| Compound | Symmetry | Case | Functional | Remark | ω<sub>max</sub>(Γ) [cm^-1] |
|---|---|---|---|---|---|
| SmIrAl6 | P4/mmm | - | SevenNet-0 (machine-learned potential) | not the ground state; without LO-TO splitting | 435 |
| Ti<sub>2</sub>MoS<sub>2</sub>Se<sub>4</sub> | P3m1, trigonal | - | rVV10 | without LO-TO splitting | 400 |
| ZnInBiTe (zinc indium bismuth telluride) | R3m, rhombohedral | - | PET-OMAD-S (machine-learned potential) | without LO-TO splitting | 164 |
| Mn<sub>2</sub>Fe<sub>3</sub>Ni<sub>3</sub> intermetallic | R-3m, rhombohedral | - | MEAM (force field) | without LO-TO splitting | 259 |
| Be<sub>2</sub>Si<sub>2</sub>NAs<sub>3</sub> | C2, monoclinic | - | SevenNet-l3i5 (machine-learned potential) | without LO-TO splitting | 677 |
| ZrPt<sub>5</sub>Ag<sub>2</sub> intermetallic | I4/mmm, tetragonal | - | HSE06 hybrid DFT | without LO-TO splitting | 194 |
| Pt3Cu7 | Cm | - | PET-OMat-S (machine-learned potential) | without LO-TO splitting | 245 |
| Be2Mg3SSe4 | I-4m2 | - | GGA-PBEsol | without LO-TO splitting | 522 |
| ScSiGe | Cmcm, orthorhombic | - | PET-MAD-S 1.6 (machine-learned potential) | without LO-TO splitting | 343 |
| C<sub>16</sub>H<sub>8</sub>Se<sub>3</sub> | P2<sub>1</sub>2<sub>1</sub>2<sub>1</sub>, orthorhombic | - | SevenNet-l3i5+D3(BJ) (machine-learned potential) | without LO-TO splitting | 3130 |
| Zr<sub>3</sub>Pd<sub>2</sub>PtIn<sub>3</sub> intermetallic | P-62m, hexagonal | - | MACE-MPA-0 (machine-learned potential) | without LO-TO splitting | 171 |
| CsKNb2O6 | Amm2 | - | SevenNet-l3i5 (machine-learned potential) | without LO-TO splitting | 743 |
| VCrGaC (vanadium chromium gallium carbide) | P-3m1, trigonal | - | GGA-PBEsol | without LO-TO splitting | 735 |
| AuMg5Ga4 | R-3m | - | GGA-PBEsol | without LO-TO splitting | 275 |
| Hg3ZnSe2Te2 | R3m | - | Stillinger-Weber (force field) | without LO-TO splitting | 269 |
| NbSbO<sub>5</sub> | P4/nmm, tetragonal | - | PET-MAD-S 1.6 (machine-learned potential) | without LO-TO splitting | 947 |
| Ga<sub>3</sub>AlTeSe<sub>3</sub> | P3m1, trigonal | - | PET-OMAD-S+D3(BJ) (machine-learned potential) | without LO-TO splitting | 408 |
| Mg3IrAu2 | P4/mmm | - | PET-OMat-S (machine-learned potential) | without LO-TO splitting | 311 |
| Pt<sub>4</sub>CoAl<sub>5</sub> intermetallic | P4/mmm, tetragonal | - | GGA-PBEsol | without LO-TO splitting | 396 |
| SrIn2S4 | I422 | - | PET-MAD-S 1.6 (machine-learned potential) | without LO-TO splitting | 352 |
| Pd3Pt2Fe3 | R-3m | - | EAM (force field) | not the ground state; without LO-TO splitting | 259 |
| Sc2InSe | R-3m | - | GGA-PBEsol | without LO-TO splitting | 277 |
| TaSnS<sub>2</sub>Se<sub>2</sub> | P-3m1, trigonal | - | rVV10 | without LO-TO splitting | 337 |
| PbAu2SiSe4 | I222 | - | GGA-PBEsol | doubtful: it relaxed to a cell whose proportions differ from the given one's by over 8%; without LO-TO splitting | 400 |
| In3BP3As | Amm2 | - | BEEF-vdW | without LO-TO splitting | 551 |
| Ca<sub>2</sub>AlNbO<sub>6</sub> (calcium aluminum niobium oxide) | Fm-3m, cubic | - | vdW-DF2 | without LO-TO splitting | 846 |
| LiGeBiSe<sub>3</sub> | P3m1, trigonal | - | MACE-MPA-0 (machine-learned potential) | without LO-TO splitting | 243 |
| URuGa5 | P4/mmm | - | GGA-PBEsol | not the ground state; without LO-TO splitting | 267 |
| CuAgMgSiSe<sub>2</sub>Te<sub>2</sub> | C2, monoclinic | - | PET-OMat-S (machine-learned potential) | without LO-TO splitting | 359 |
| UIr<sub>3</sub>B<sub>2</sub> (uranium iridium boride) | P6/mmm, hexagonal | +1% [0001] uniaxial strain | GGA-PBEsol | without LO-TO splitting | 660 |
| Tl2CdGeS4 | I-42m | - | GGA-PBEsol | without LO-TO splitting | 368 |
| Ca<sub>2</sub>CoAlO<sub>6</sub> (calcium cobalt aluminum oxide) | C2/m, monoclinic | - | SevenNet-0 (machine-learned potential) | without LO-TO splitting | 595 |